At the r²SCAN level, an O atom (bonded to 2 Ga and 1 Zn; 3.81 Å from the defect) at interstitial H (charge -1; as a hydroxyl; nearest metals Ga at 2.4 Å, Ga at 2.6 Å, Zn at 2.9 Å, In at 2.9 Å and Zn at 3.0 Å) in a-InGaZnO4 (remark: such values missed their lab check; a learned potential made the glass; it may ionize in a larger cell; metals trap two of the electrons, and in HSE06 such forms are almost never as stable as charge +1; includes a lasting rearrangement of the glass) shows a quadrupole coupling C_Q of ¹⁷O of 3.84 MHz and a field-gradient asymmetry η of 0.26.